Simulation summary

When Sn₂Au₃Mg₈ (Cmmm, No. 65) is calculated with DFT-PBEsol, the average volume per atom is 22 A^3/atom.